Calculated properties

| Compound | Case | Method | Remark | Result |
|---|---|---|---|---|
| reactant complex for HF + cyclo[OSiH2OSiH2] → HOSiH2OSiH2F in the gas phase | singlet; second reactant: a molecular model of a siloxane ring of two Si; surface modeled: silica | ωB97M-V//ωB97X-D3(BJ) | not checked against measurements | enthalpy relative to the separated reactants at 298 K -29.5 kJ mol⁻¹ |
| diffusion of the Ir vacancy along the Σ5 (310)[001] symmetric tilt grain boundary in CsCl-type IrAl | - | GGA-PBEsol | not checked against measurements | energy change on moving the defect from bulk IrAl to the boundary (negative if energetically favourable) 0.55 eV |
| amorphous solid NiSi2 | liquid-quenched | GGA-PBEsol | a learned potential made the glass | typical nearest-neighbour Ni–Ni separation 2.53 angstrom; typical Ni→Si NN distance 2.26 angstrom; typical nearest-neighbour Si–Si separation 2.40 angstrom |
| Si–Sn bond oxidation in SiH3-SnH3 (SiGeSn cluster model) by aqueous H2O2 | 3 extra explicit H2O, [etchant] = 1 M, multistep oxidation, not the lowest path found | ωB97M-V/SMD//B3LYP-D4 | this method missed its lab check | Gibbs free energy barrier at 25 °C (largest rise from the reactants or any preceding minimum) 124.7 kJ mol⁻¹ |
| fluorinated monoclinic ZrO2(-111), with 18.0 F per nm² | etch step HBr(g) → Br (on 1 Zr) + H (on 1 O) (HBr splitting its H-Br bond, starting over Zr and O), periodic slab with a lateral area of 1.33 nm² | r2SCAN+rVV10 | not checked against measurements; a lower path may exist; a surface atom is also pulled from its site; the surface is metastable, as it has a lower form | ΔE‡ relative to the adsorbed reactants 1.51 eV; saddle-point energy relative to the separated-reactant asymptote 1.16 eV; reverse barrier 0.28 eV; Ea,overall (largest value of later-state energy minus earlier-state energy) 1.51 eV |
| cyclo[CH(SiH3)CHCHCHCH] adsorbed on Ni-terminated δ-Ni2Si(100) (axes b < a < c) | - | rev-vdW-DF2 | - | ΔZPE of adsorption -0.02 eV; sum of net atomic Bader charges over the adsorbate -0.13 e; ΔWF on adsorption, 1.05 nm² per adsorbate -0.68 eV; highest harmonic vibrational frequency of the adsorbate 3111 1/cm |
| an adlayer of N(CH3)3 on Ir(111) | 1.03 nm² cell | optB88-vdW//rev-vdW-DF2 | - | E_ads per adsorbate at 1.0 nm⁻² (average, negative = bound) -1.47 eV; E_ads per adsorbate at 1.9 nm⁻² (average, negative = bound) -1.25 eV; E_ads per adsorbate at 2.9 nm⁻² (average, negative = bound) -1.06 eV; E_ads per adsorbate at 3.9 nm⁻² (average, negative = bound) -0.86 eV |
| AlH(CH3) adsorbed on Al-terminated θ-CuAl2(001) | - | rev-vdW-DF2 | - | d_min(Al_ads-Al_surf) 2.60 angstrom; shortest H-Al distance (adsorbate H, surface Al) 1.73 angstrom; length of the Al–C bond in the adsorbed state 1.97 angstrom; length of the C–H bond in the adsorbed state 1.10 angstrom; length of the Al–H bond in the adsorbed state 1.76 angstrom |
| beta-Si3N4 | Vac_N–Si_N pair, charge -3, spin 1/2, on the N site with 3 Si at a mean 1.74 Å and the N site with 3 Si at a mean 1.74 Å, about C1 symmetry, nucleus: Si with 4 N at 1.71 to 1.75 Å, 3.23 Å from the atom with the most spin | DD-PBE0 on HSE06 geometries | - | integrated spin magnetization in the atom's Voronoi volume 0.017 electrons |
| one Pb atom on free-standing pristine monolayer 1T-TiS2 | - | RPBE on r2SCAN+rVV10 geometries | the same calculation in r2SCAN+rVV10 missed its lab check | binding energy at the global-minimum site with respect to the free atom, positive if bound 2.76 eV; penetration transition-state energy vs. free atom 1.85 eV |
| gas-phase dissociative electron attachment e⁻ + GaCl(NEt2) → GaCl⁻ + NEt2 | - | PBE0-D3(BJ)//ωB97X-D3(BJ) | not checked against measurements | minimum energy thermochemically required for the reaction at 0 K 0.53 eV |
| InGaZnO4 with an amorphous structure | O atom (bonded to 4 In; 3.35 Å from the defect) at interstitial H (charge -1; as H on metal; nearest metals Zn at 1.8 Å, In at 1.8 Å, In at 2.6 Å, In at 3.2 Å and Ga at 3.3 Å) | LAK on r2SCAN geometries | such values missed their lab check; a learned potential made the glass; usually not the lowest form at this charge; includes a lasting rearrangement of the glass; the sign means little, as η is near 1 | ¹⁷O C_Q 1.43 MHz |